Simulation summary

Task: estimate the rev-vdW-DF2 result for InC3Te (space group P-6).
Answer: density 4.53 g/cm³, energy above competing phases 15 meV/atom and states at Fermi level 0.00 per eV per atom

Q: What does r2SCAN+rVV10 give for tetragonal CdCr2Te3 (space group I-4m2)?
A: The calculated band gap is 0.00 eV.